At the PBEsol level, ordered Hf0.6Ti0.4N [No. 166] (under uniaxial strain of +2% in the [0001] direction) shows a mean transverse strain of -0.564 %.
According to r2SCAN, FeCSe3 [No. 167] (remark: doubtful: it includes the strain energy of another functional's geometry) has a formation energy of 0.38 eV per atom.
According to PW91, NbMnCoAl [No. 216] ((001) biaxial strain, ε = -1.5%) has a lowest optical phonon at the zone centre (negative if imaginary) of 214.4 cm⁻¹.
At the GW (G₀W₀@PBEsol) level, Ge2Si [No. 12] (4 GPa) shows a computed band gap of 0.88 eV.
According to PBE, CsBrF [I4/mmm] (+1.5% biaxial strain in the (001) plane) (remark: doubtful) has a hole mass (harmonic mean over directions) of 3.219 m_e.
At the PET-MAD-S 1.6 (machine-learned potential) level, GeSi5 [No. 156] shows a volume of 20.6 Å³ per atom.
At the PBEsol level, TaNbVN3 [No. 174] (remark: doubtful) shows a density of states within about 0.2 eV of the Fermi level of 0.189 states/eV per atom.
According to r2SCAN, ThCo2Ge2 [P4/nmm] (spins alternating (110) planes) (remark: doubtful) has a volume of 16.4 Å³ per atom.
At the PBEsol level, CuPt-ordered GaAs0.5Sb0.5 [No. 160] (under uniaxial strain of -1% in the [0001] direction) shows a mean transverse strain of 0.211 %.
According to PET-OMat-S (machine-learned potential), In6AsSb5 [P3m1] (+3% biaxial strain in the (0001) plane) has an energy relative to the unstrained cell of 15.17 meV/atom and a mean in-plane stress, positive in tension of 2.146 GPa.
At the PW91 level, Sn5C3 [No. 215] shows a density of states within about 0.2 eV of the Fermi level of 0.253 states/eV per atom.
According to PBE+D3(BJ), TaPBr [No. 187] has a lattice constant a of 3.251 Å, a lattice constant c of 12.59 Å, a density of 8.411 g/cm³ and a mean distance to the nearest neighbour of 2.585 Å.